Calculated properties

We ran HSE06 on tetragonal LaWN$_{2}$ in P4/mmm, no. 123 (remark: doubtful: it includes the strain energy of another functional's geometry) and found that its ΔH$_{f}$ is -1.01 eV atom⁻¹.